First-principles data

monoclinic Ag$_4$FeIr$_3$(SO$_4$)$_8$ (001) surface in No. 12
functional: r2SCAN meta-GGA
remark: may be polar
γ$_{surf}$: 0.76 J m-2

Ca2SbN3 in C2/m, (10-1) surface
functional: r2SCAN+rVV10
γ$_{surf}$: 0.98 J m-2

monoclinic MgBe$_2$(PO$_4$)$_2$ (20$\bar{1}$) surface in No. 14
functional: r2SCAN meta-GGA
γ$_{surf}$: 0.55 J m-2

trigonal Y$_5$Cu$_4$Sb$_3$ (01$\bar{1}$2) surface in No. 164
functional: r2SCAN meta-GGA
γ$_{surf}$: 0.92 J m-2

orthorhombic Cd$_2$SiO$_4$ (130) surface in No. 62
functional: r2SCAN meta-GGA
γ$_{surf}$: 0.96 J m-2

triclinic Nb$_6$O ($\bar{1}$11) surface in No. 2
functional: r2SCAN meta-GGA
γ$_{surf}$: 2.40 J m-2

orthorhombic RhPO$_4$ (201) surface in No. 62
functional: r2SCAN meta-GGA
γ$_{surf}$: 1.45 J m-2

trigonal Sr$_3$Ga$_2$Ge$_4$O$_{14}$ (10$\bar{1}$0) surface in No. 150
functional: r2SCAN meta-GGA
γ$_{surf}$: 1.17 J m-2